Computed values

compound, case, theory, remark, result
Rh(cyclo[CCH2CH2CHCHCH2CH2CH])* → Rh* + cyclo[CCH2CH2CHCHCH2CH2CH]* on the Rh(211) surface bearing 15.0 O per nm², 1.07 nm² cell, harmonic transition-state theory on RPBE//rev-vdW-DF2, "the surface itself rearranges; the search may have missed a lower arrangement of the layer; a lower path may have been missed; only an estimate, as no saddle converged", log10 of the forward rate constant in s⁻¹ at 200 °C -3.6; log10 of the forward rate constant in s⁻¹ at 300 °C -0.6; log10 of the forward rate constant in s⁻¹ at 400 °C 1.5
reaction Ru(cymene)(chd)* + O* → Ru(chd)* + cyclo[C(CH(CH3)2)CH(O)CHC(CH3)CHCH]* on Ru(0001) precovered with 5.0 O per nm², "1.59 nm² cell, chd: 1,3-cyclohexadiene, cymene: p-cymene", harmonic transition-state theory on r²SCAN+rVV10//rev-vdW-DF2, "the same calculation in rev-vdW-DF2 missed its lab check on clean surfaces' barriers; only an estimate, as no saddle converged; may be too fast, as any rise to the separated fragments isn't counted", "common logarithm of the rate constant of the forward reaction in s⁻¹ per site, at 200 °C and unit coverages -4.8; common logarithm of the rate constant of the forward reaction in s⁻¹ per site, at 300 °C and unit coverages -1.8; common logarithm of the rate constant of the forward reaction in s⁻¹ per site, at 400 °C and unit coverages 0.3"
bond cleavage in CH3OH* yielding CH3O* and H* on the (110) facet of Mo after preadsorption of 2.3 C5H4Et per nm², 1.75 nm² cell, harmonic transition-state theory on r²SCAN+rVV10//rev-vdW-DF2, the same calculation in rev-vdW-DF2 missed its lab check on clean surfaces' barriers, "log10 of the forward rate constant in s⁻¹ at 200 °C 10.2; log10 of the forward rate constant in s⁻¹ at 300 °C 10.6; log10 of the forward rate constant in s⁻¹ at 400 °C 10.8; log10(k_rev/s⁻¹) at 300 °C, per site at unit coverages -3.8; log10 of the reactive uptake coefficient at 300 °C, excluding site blocking by the layer -0.9"
the reaction NH2* + O* → NH* + OH* on Ir(100), -, harmonic transition-state theory on RPBE//rev-vdW-DF2, a lower minimum lies just before the saddle, "common logarithm of the rate constant of the forward reaction in s⁻¹ per site, at 200 °C and unit coverages 9.7; common logarithm of the rate constant of the forward reaction in s⁻¹ per site, at 300 °C and unit coverages 10.2; common logarithm of the rate constant of the forward reaction in s⁻¹ per site, at 400 °C and unit coverages 10.6"